Calculated properties

formula	space group	system	method	γ_surf [J/m^2]
(001) Cu3 Ga9 O16 surface	P1̄	-	r2SCAN+U+rVV10	1.73
(110) half-Heusler LiMgSb surface	-	-	r2SCAN+rVV10	0.66
OsIr2	I4/mmm	(102) surface	r2SCAN+rVV10	3.45
In6AsP5	C222	(010) surface	r2SCAN+rVV10	0.99